HSE06 hybrid DFT gives CaC2-type barium peroxide ((110) in-plane biaxial strain of -1.5%) a strain component in the direction normal to (110) of 0.968 %.